Computed values

W2GaC (P63/mmc), at 1.5 GPa by DFT-HSE06 -> DOS within ~0.2 eV of E_F 0.418 states/eV per atom
ZnLa2N2 (I4/mmm) by optB86b-vdW -> DOS within ~0.2 eV of E_F 0.365 states/eV per atom
Co2NiIn3 (C2/m) by BEEF-vdW -> DOS within ~0.2 eV of E_F 0.734 states/eV per atom
tetragonal ZrTaFe2 (P4/mmm), with the lattice vectors of ZrTaRu2 by LDA (VWN) -> DOS within ~0.2 eV of E_F 0.896 states/eV per atom, avg. Fermi velocity v_F 2.635 10⁵ m/s, DOS spin polarization near E_F 52.58 %, maximum local spin moment 0.796 Bohr magnetons
TiIr (P4/mmm) by DFT (LDA) -> DOS within ~0.2 eV of E_F 0.979 states/eV per atom, avg. Fermi velocity v_F 4.437 10⁵ m/s
cubic Hf2Ru6B (Fm-3m), with the lattice vectors of Nb2Ru6B by DFT-PBEsol -> DOS within ~0.2 eV of E_F 1.144 states/eV per atom
TiCoCuGa (F-43m), at 4 GPa by LAK -> DOS within ~0.2 eV of E_F 0.884 states/eV per atom, avg. Fermi velocity v_F 2.495 10⁵ m/s
tetragonal HfTaCd (P4/nmm) by HSE12 -> DOS within ~0.2 eV of E_F 0.399 states/eV per atom
hexagonal Nb5CN4 (P-6m2) by SCAN -> DOS within ~0.2 eV of E_F 0.295 states/eV per atom
tetragonal ZrGaZn2 (I4/mmm) by DFT-HSE06 -> DOS within ~0.2 eV of E_F 0.470 states/eV per atom, avg. Fermi velocity v_F 6.532 10⁵ m/s, G_Hill 39.25 GPa, Hill Young's modulus E_H 103.3 GPa, elastic stiffness constant C11 163.0 GPa, elastic stiffness constant C12 80.00 GPa
tetragonal SrCrGe (P4/nmm) by AM05 (remark: not the ground state) -> DOS within ~0.2 eV of E_F 0.695 states/eV per atom, DOS spin polarization near E_F 3.19 %, maximum local spin moment 2.684 Bohr magnetons
cubic BaCuIn3 (Pm-3m) by AM05 -> DOS within ~0.2 eV of E_F 0.670 states/eV per atom
tetragonal SrZn2MgGa (I4mm) by r2SCAN-L -> DOS within ~0.2 eV of E_F 0.477 states/eV per atom
Ba2Sc2P2O (I4/mmm) by HISS -> DOS within ~0.2 eV of E_F 0.441 states/eV per atom
rhombohedral Ba2AuCu (R3m), +1.2% [1-100] uniaxial strain by DFT-PBEsol -> DOS within ~0.2 eV of E_F 0.669 states/eV per atom, avg. Fermi velocity v_F 3.514 10⁵ m/s, energy relative to the unstrained structure 0.571 meV per atom, uniaxial stress (tension positive) 0.435 GPa
tetragonal CdZn2Ga (P4/mmm), with the lattice vectors of AuZn2Ga by DFT-PBEsol -> DOS within ~0.2 eV of E_F 0.245 states/eV per atom, direction-averaged ω_p 9.367 eV, free-carrier plasma energy in the ab plane 10.60 eV, unscreened plasma frequency along c 6.210 eV, (ρλ)_avg over directions 8.356 10⁻¹⁶ Ω m², (ρλ)_ab 6.705 10⁻¹⁶ Ω m²
hexagonal ZrReSi (P-62m) by DFT-PBEsol -> DOS within ~0.2 eV of E_F 0.290 states/eV per atom
rhombohedral AuB4 (R-3m) by DFT-r2SCAN -> DOS within ~0.2 eV of E_F 0.302 states/eV per atom, direction-averaged ω_p 5.327 eV, free-carrier plasma energy in the ab plane 5.435 eV, unscreened plasma frequency along c 5.104 eV, (ρλ)_avg over directions 11.46 10⁻¹⁶ Ω m², (ρλ)_ab 11.39 10⁻¹⁶ Ω m²
tetragonal BaAg2P2 (I4/mmm), with the lattice vectors of BaCu2P2 by DFT-PBEsol -> DOS within ~0.2 eV of E_F 0.455 states/eV per atom, direction-averaged ω_p 4.387 eV, free-carrier plasma energy in the ab plane 4.239 eV, unscreened plasma frequency along c 4.668 eV, (ρλ)_avg over directions 14.20 10⁻¹⁶ Ω m², (ρλ)_ab 15.35 10⁻¹⁶ Ω m²
trigonal Ta4Ti2C3 (P3m1) by r2SCAN+SOC -> DOS within ~0.2 eV of E_F 0.677 states/eV per atom
Y4O (Pm-3m) by DFT-r2SCAN -> DOS within ~0.2 eV of E_F 1.287 states/eV per atom, elastic stiffness constant C11 58.65 GPa, elastic stiffness constant C12 61.86 GPa, elastic stiffness constant C44 47.98 GPa
orthorhombic HfZrGa2 (Amm2) by TASK -> DOS within ~0.2 eV of E_F 0.456 states/eV per atom, avg. Fermi velocity v_F 5.244 10⁵ m/s
Ga3AlPSb3 (R3m) by DFT-HSE06 -> DOS within ~0.2 eV of E_F 0.019 states/eV per atom
tetragonal TiMo5Pt2 (P-4m2) by DFT (LDA) -> DOS within ~0.2 eV of E_F 1.119 states/eV per atom
trigonal Ga2Al2N3P (P3m1), at 5 GPa by DFT-HSE06 -> DOS within ~0.2 eV of E_F 0.038 states/eV per atom
orthorhombic GeMo3C3Sn (Amm2) by DFT-HSE06 -> DOS within ~0.2 eV of E_F 0.214 states/eV per atom
tetragonal InMg5 (P4/mmm) by LAK -> DOS within ~0.2 eV of E_F 0.379 states/eV per atom
tetragonal Zn5Cu4 (I4/mmm), at 16 GPa by HSEsol -> DOS within ~0.2 eV of E_F 0.164 states/eV per atom
MgCu2Cd (Fm-3m) by mBEEF -> DOS within ~0.2 eV of E_F 0.260 states/eV per atom, avg. Fermi velocity v_F 13.00 10⁵ m/s
tetragonal Ca2AuAg (P4/mmm) by BLYP -> DOS within ~0.2 eV of E_F 0.758 states/eV per atom, avg. Fermi velocity v_F 5.805 10⁵ m/s, G_Hill 22.71 GPa, Hill Young's modulus E_H 58.36 GPa, elastic stiffness constant C11 77.21 GPa, elastic stiffness constant C12 25.18 GPa
trigonal GeTe2 (P-3m1), with the lattice vectors of SiTe2 by SCAN+rVV10 -> DOS within ~0.2 eV of E_F 0.685 states/eV per atom, avg. Fermi velocity v_F 5.991 10⁵ m/s
Zn4CuGaAs (P4/mmm) by r2SCAN-L -> DOS within ~0.2 eV of E_F 0.337 states/eV per atom